Calculated properties

Calculations on Ge₃₅S₅₀Te₁₅ glass with r2SCAN with HSE06's shift (remark: a learned potential made the glass) yield a n at 1550 nm of 2.512.
With r2SCAN with HSE06's shift, we obtain for amorphous Ge25Ga12Te42Se21 (remark: a learned potential made the glass) a n at 1550 nm of 3.681.
Calculations on Ag₁₇Se₈₃ glass with r2SCAN with HSE06's shift (remark: a learned potential made the glass) yield a n at 1550 nm of 3.621.
With r2SCAN with HSE06's shift, we obtain for Ag₉Ge₂₅Sb₃₁Te₃₅ glass (remark: a learned potential made the glass) a n at 1550 nm of 5.365.